Simulation summary

the gas-phase ion-pair formation e⁻ + AcOMe → CH3OC(O)CH2⁺ (rearranged) + H⁻ + e⁻ (parent molecule: methyl acetate) was studied in CCSD(T)//ωB97X-D3(BJ) (remark: not checked against measurements), where its thermochemical threshold energy at 0 K equals 11.94 eV.

Within CCSD(T)//ωB97X-D3(BJ), the formation of the HfH₃⁺/SH⁻ ion pair in electron collisions with free HfH₃(SH) molecules (remark: not checked against measurements) is found to have a thermochemical threshold energy at 0 K of 9.40 eV.

the gas-phase dissociative electron attachment e⁻ + Bi(NMe2)3 → Bi(NMe2)2 + NMe2⁻ was studied in PBE0-D3(BJ)//ωB97X-D3(BJ) (remark: not checked against measurements), where its thermochemical threshold energy at 0 K equals 1.44 eV.

the gas-phase dissociative electron attachment e⁻ + HOCH2CH2OH → HOCH2CH2O⁻ + H (parent molecule: ethylene glycol) was studied in B2GP-PLYP-D3(BJ)//ωB97X-D3(BJ) (remark: not checked against measurements), where its thermochemical threshold energy at 0 K equals 2.15 eV.